Computed values

* CaSnF4 (P4/nmm): HSE06 calculated Eg 4.21 eV
* Pb2MgTeO6 (R-3): DD-r2SCANH with spin-orbit coupling calculated Eg 4.61 eV
* ramsdellite-type TiO2: r2SCANh calculated Eg 3.84 eV; vs experiment: TiO2 (phase not stated): band gap 3.2 eV (bulk)
* NaAgIn2Se4 (No. 82): HSE06 calculated Eg 1.64 eV
* As (No. 221): r2SCAN+rVV10 calculated Eg 0.00 eV; vs experiment: As (grey amorphous): band gap 1.2 eV (300 K)
* Ba2BiScO6 (Fm-3m): r2SCANh calculated Eg 3.37 eV
* GeCl2 (No. 43): HSE06 calculated Eg 3.94 eV
* ordered Sr0.5Ca0.5CO3 (No. 2): r2SCAN calculated Eg 5.59 eV